First-principles data

## amorphous In-Ga-Zn-O (In:Ga:Zn = 1:2:1), O atom (bonded to 2 Ga and 1 Zn; 3.07 Å from the defect) at an O vacancy (charge 0; the missing O was bonded to 1 In and 2 Ga; nearest metals Ga at 1.6 Å, In at 1.9 Å, Ga at 2.4 Å, Zn at 2.8 Å and In at 3.6 Å)
DFT (r2SCAN) results
remark: such values missed their lab check; a learned potential made the glass
¹⁷O quadrupole coupling C_Q (eQV_zz/h): 4.40 MHz
electric field gradient asymmetry parameter: 0.47

## non-crystalline In-Zn oxide of metal composition In:Zn = 1:3, O atom (neighbours Zn at 1.84 Å (which has 3 O), Zn at 1.94 Å (4 O), Zn at 1.96 Å (4 O), Zn at 2.24 Å (4 O); 3.4 Å from the defect) at an O vacancy holding one H (charge +1; as H on metal; the missing O was bonded to 4 Zn; nearest metals Zn at 1.9 Å, Zn at 2.0 Å, Zn at 2.1 Å, Zn at 2.7 Å and Zn at 3.4 Å)
HSE06 on r²SCAN geometries results
remark: such values missed their lab check; a learned potential made the glass
¹⁷O quadrupole coupling C_Q (eQV_zz/h): 2.98 MHz
electric field gradient asymmetry parameter: 0.42

## amorphous In-Ga-Zn-O (In:Ga:Zn = 1:3:6), O atom (bonded to 1 In, 1 Ga and 1 Zn; 2.96 Å from the defect) at an O vacancy (charge +2; the missing O was bonded to 1 Ga and 3 Zn; nearest metals Zn at 2.0 Å, Zn at 2.5 Å, Zn at 2.8 Å, Zn at 2.8 Å and Ga at 3.0 Å)
HSE06 on r²SCAN geometries results
remark: such values missed their lab check; a learned potential made the glass; includes a lasting rearrangement of the glass
¹⁷O quadrupole coupling C_Q (eQV_zz/h): 4.45 MHz

## non-crystalline Ga-Zn oxide of metal composition Ga:Zn = 1:5, O atom (bonded to 4 Zn; 2.84 Å from the defect) at an O vacancy with one H 2.8 Å away (charge -1; as H on metal; the missing O was bonded to 1 Ga and 2 Zn; the metals nearest to the vacant site are Zn at 1.5 Å, Ga at 1.6 Å, Zn at 1.9 Å, Zn at 3.2 Å and Zn at 3.5 Å)
LAK on r²SCAN geometries results
remark: such values missed their lab check; a learned potential made the glass; metals trap two of the electrons, and in HSE06 such forms are almost never as stable as charge +1; the sign means little, as η is near 1
¹⁷O quadrupole coupling C_Q (eQV_zz/h): -2.06 MHz

## amorphous In2O3 (a-In2O3), O atom (bonded to 4 In; 3.07 Å from the defect) at an O vacancy with one H 3.3 Å away (charge -1; as H on metal; the missing O was bonded to 3 In; the metals nearest to the vacant site are In at 1.4 Å, In at 1.9 Å, In at 2.3 Å, In at 3.1 Å and In at 3.8 Å)
LAK on r²SCAN geometries results
remark: such values missed their lab check; a learned potential made the glass; metals trap two of the electrons, and in HSE06 such forms are almost never as stable as charge +1
¹⁷O quadrupole coupling C_Q (eQV_zz/h): 2.71 MHz

## non-crystalline Ga-Zn oxide of metal composition Ga:Zn = 2:1, O atom (of a hydroxyl; neighbours Ga at 1.94 Å (which has 4 O), Zn at 2.11 Å (4 O), Zn at 2.14 Å (4 O); H at 0.974 Å; 0.97 Å from the defect) at interstitial H (charge +1; as a hydroxyl; nearest metals Ga at 2.4 Å, Zn at 2.5 Å, Zn at 2.6 Å, Ga at 2.8 Å and Ga at 3.1 Å)
HSE06 on r²SCAN geometries results
remark: such values missed their lab check; a learned potential made the glass
¹⁷O quadrupole coupling C_Q (eQV_zz/h): -5.43 MHz
electric field gradient asymmetry parameter: 0.51

## non-crystalline In-Zn oxide of metal composition In:Zn = 1:5, O atom (bonded to 1 In and 3 Zn at 1.89 to 2.19 Å), undefected host, quenched structure no. 6
r²SCAN with semicore states results
remark: such values missed their lab check; a learned potential made the glass
¹⁷O quadrupole coupling C_Q (eQV_zz/h): 2.32 MHz

## non-crystalline In-Ga oxide of metal composition In:Ga = 1:1, O atom (neighbours Ga at 1.83 Å (which has 4 O), Ga at 1.86 Å (5 O), Ga at 2.05 Å (5 O); H at 2.28 Å; 2.28 Å from the defect) at interstitial H (charge -1; as H on metal; nearest metals Ga at 1.5 Å, Ga at 1.7 Å, Ga at 2.9 Å, In at 3.0 Å and In at 3.3 Å)
HSE06 on r²SCAN geometries results
remark: such values missed their lab check; a learned potential made the glass; usually not the lowest form at this charge
¹⁷O quadrupole coupling C_Q (eQV_zz/h): 6.03 MHz
electric field gradient asymmetry parameter: 0.49

## non-crystalline Ga-Zn oxide of metal composition Ga:Zn = 1:1, O atom (bonded to 1 Ga and 2 Zn; 2.85 Å from the defect) at an O vacancy holding two H (charge +2; as one H on metal and a hydroxyl; the missing O was bonded to 2 Ga and 1 Zn; nearest metals Ga at 1.7 Å, Ga at 1.9 Å, Zn at 2.3 Å, Zn at 2.7 Å and Ga at 3.4 Å)
LAK on r²SCAN geometries results
remark: such values missed their lab check; a learned potential made the glass
¹⁷O quadrupole coupling C_Q (eQV_zz/h): -3.87 MHz

## non-crystalline In-Ga oxide of metal composition In:Ga = 1:5, O atom (bonded to 3 Ga; 2.98 Å from the defect) at interstitial H (charge -1; as a hydroxyl; nearest metals Ga at 2.2 Å, Ga at 2.4 Å, In at 2.7 Å, In at 3.0 Å and Ga at 3.2 Å)
LAK on r²SCAN geometries results
remark: such values missed their lab check; a learned potential made the glass; metals trap two of the electrons, and in HSE06 such forms are almost never as stable as charge +1; includes a lasting rearrangement of the glass; the sign means little, as η is near 1
¹⁷O quadrupole coupling C_Q (eQV_zz/h): -4.75 MHz

## amorphous Ga-Zn oxide (Ga:Zn = 1:2), O atom (bonded to 1 Ga and 2 Zn; to 2 Ga and 2 Zn without the defect; 3.14 Å from the defect) at interstitial H (charge -1; as a hydroxyl; nearest metals Zn at 2.4 Å, Zn at 2.5 Å, Zn at 2.6 Å, Zn at 2.6 Å and Ga at 3.2 Å)
HSE06 on r²SCAN geometries results
remark: such values missed their lab check; a learned potential made the glass; metals trap two of the electrons, and in HSE06 such forms are almost never as stable as charge +1; includes a lasting rearrangement of the glass
¹⁷O quadrupole coupling C_Q (eQV_zz/h): 4.64 MHz

## non-crystalline Ga-Zn oxide of metal composition Ga:Zn = 5:1, O atom (bonded to 2 Ga and 1 Zn; 3.32 Å from the defect) at an O vacancy holding one H (charge +1; as H on metal; the missing O was bonded to 3 Ga; nearest metals Ga at 1.6 Å, Ga at 2.0 Å, Ga at 3.0 Å, Ga at 3.1 Å and Zn at 3.3 Å)
HSE06 on r²SCAN geometries results
remark: such values missed their lab check; a learned potential made the glass; includes a lasting rearrangement of the glass
¹⁷O quadrupole coupling C_Q (eQV_zz/h): 5.51 MHz

## non-crystalline In-Zn oxide of metal composition In:Zn = 2:1, O atom (bonded to 2 In and 2 Zn; 3.51 Å from the defect) at an O vacancy holding one H (charge -1; as H on metal; the missing O was bonded to 3 In and 1 Zn; nearest metals In at 1.9 Å, In at 2.1 Å, In at 2.6 Å, Zn at 2.7 Å and In at 2.9 Å)
HSE06 on r²SCAN geometries results
remark: such values missed their lab check; a learned potential made the glass; it may ionize in a larger cell; metals trap two of the electrons, and in HSE06 such forms are almost never as stable as charge +1; the sign means little, as η is near 1
¹⁷O quadrupole coupling C_Q (eQV_zz/h): 2.38 MHz

## amorphous In-Ga-Zn oxide (In:Ga:Zn = 1:3:2), O atom (bonded to 2 In and 1 Ga at 1.78 to 2.13 Å), defect-free, quenched sample 8
r²SCAN with semicore states results
remark: such values missed their lab check; a learned potential made the glass
¹⁷O quadrupole coupling C_Q (eQV_zz/h): 5.77 MHz

## amorphous In-Ga-Zn-O (In:Ga:Zn = 2:1:3), O atom (bonded to 3 In; 2.97 Å from the defect) at an O vacancy (charge +2; the missing O was bonded to 3 In and 1 Ga; nearest metals In at 2.2 Å, In at 2.3 Å, In at 2.5 Å, Ga at 2.6 Å and Ga at 3.1 Å)
DFT (r2SCAN) results
remark: such values missed their lab check; a learned potential made the glass
¹⁷O quadrupole coupling C_Q (eQV_zz/h): 5.21 MHz
electric field gradient asymmetry parameter: 0.46

## amorphous In-Ga-Zn-O (In:Ga:Zn = 2:1:2), O atom (bonded to 1 In, 1 Ga and 1 Zn; to 2 In, 1 Ga and 1 Zn without the defect; 2.66 Å from the defect) at interstitial H (charge +1; as a hydroxyl; nearest metals Zn at 2.4 Å, Zn at 2.5 Å, Zn at 2.5 Å, In at 2.6 Å and In at 3.0 Å)
HSE06 on r²SCAN geometries results
remark: such values missed their lab check; a learned potential made the glass; includes a lasting rearrangement of the glass
¹⁷O quadrupole coupling C_Q (eQV_zz/h): 4.87 MHz

## amorphous In-Ga-Zn-O (In:Ga:Zn = 3:2:1), O atom (bonded to 3 In and 1 Ga at 1.97 to 2.15 Å), undefected host, quenched structure no. 3
LAK on r²SCAN geometries results
remark: such values missed their lab check; a learned potential made the glass; the sign means little, as η is near 1
¹⁷O quadrupole coupling C_Q (eQV_zz/h): -0.83 MHz

## amorphous In-Ga-Zn-O (In:Ga:Zn = 4:1:1), O atom (bonded to 4 In; to 2 In and 1 Zn without the defect; 2.67 Å from the defect) at interstitial H (charge -1; as a hydroxyl; nearest metals Zn at 2.4 Å, In at 2.6 Å, In at 2.7 Å, In at 3.0 Å and In at 3.3 Å)
DFT (r2SCAN) results
remark: such values missed their lab check; a learned potential made the glass; metals trap two of the electrons, and in HSE06 such forms are almost never as stable as charge +1; includes a lasting rearrangement of the glass
¹⁷O quadrupole coupling C_Q (eQV_zz/h): -2.16 MHz
electric field gradient asymmetry parameter: 0.45

## amorphous InGaZnO4 of low density (4.75 g/cm³), O atom (bonded to 1 In and 2 Ga; to 2 Ga and 1 Zn without the defect; 2.61 Å from the defect) at an O vacancy holding two H (charge 0; as two H on metals; the missing O was bonded to 2 In, 1 Ga and 1 Zn; nearest metals In at 2.0 Å, Ga at 2.3 Å, Zn at 2.6 Å, In at 2.6 Å and Zn at 3.5 Å)
HSE06 on r²SCAN geometries results
remark: such values missed their lab check; a learned potential made the glass; includes a lasting rearrangement of the glass
¹⁷O quadrupole coupling C_Q (eQV_zz/h): 5.33 MHz

## non-crystalline In-Ga oxide of metal composition In:Ga = 3:1, O atom (bonded to 4 In; 3.26 Å from the defect) at an O vacancy holding two H (charge +2; as one H on metal and a hydroxyl; the missing O was bonded to 4 In; nearest metals In at 2.2 Å, In at 2.2 Å, In at 2.2 Å, In at 2.7 Å and In at 3.8 Å)
DFT (r2SCAN) results
remark: such values missed their lab check; a learned potential made the glass; the sign means little, as η is near 1
¹⁷O quadrupole coupling C_Q (eQV_zz/h): 3.16 MHz
electric field gradient asymmetry parameter: 0.91

## non-crystalline In-Ga oxide of metal composition In:Ga = 1:2, O atom (bonded to 3 Ga; 2.33 Å from the defect) at an O vacancy holding one H (charge -1; as H on metal; the missing O was bonded to 2 Ga; nearest metals Ga at 1.4 Å, Ga at 1.7 Å, Ga at 2.6 Å, In at 2.9 Å and In at 3.5 Å)
DFT (r2SCAN) results
remark: such values missed their lab check; a learned potential made the glass; metals trap two of the electrons, and in HSE06 such forms are almost never as stable as charge +1
¹⁷O quadrupole coupling C_Q (eQV_zz/h): 4.38 MHz
electric field gradient asymmetry parameter: 0.50

## amorphous In-Ga-Zn-O (In:Ga:Zn = 1:4:1), O atom (bonded to 2 Ga and 1 Zn; 2.62 Å from the defect) at an O vacancy holding two H (charge 0; as two H on metals; the missing O was bonded to 2 Ga and 1 Zn; nearest metals Ga at 1.8 Å, Ga at 2.4 Å, Zn at 2.6 Å, Ga at 3.0 Å and Ga at 3.6 Å)
HSE06 on r²SCAN geometries results
remark: such values missed their lab check; a learned potential made the glass; includes a lasting rearrangement of the glass
¹⁷O quadrupole coupling C_Q (eQV_zz/h): 5.73 MHz

## non-crystalline In-Zn oxide of metal composition In:Zn = 1:2, O atom (bonded to 1 In and 3 Zn at 1.96 to 2.16 Å), undefected host, quenched structure no. 5
LAK on r²SCAN geometries results
remark: such values missed their lab check; a learned potential made the glass
¹⁷O quadrupole coupling C_Q (eQV_zz/h): 0.65 MHz

## amorphous In-Zn oxide (In:Zn = 1:1), O atom (bonded to 2 In and 2 Zn; 3.05 Å from the defect) at interstitial H (charge +1; as a hydroxyl; nearest metals In at 2.6 Å, In at 2.7 Å, In at 2.7 Å, In at 2.8 Å and In at 2.9 Å)
HSE06 on r²SCAN geometries results
remark: such values missed their lab check; a learned potential made the glass
¹⁷O quadrupole coupling C_Q (eQV_zz/h): 1.50 MHz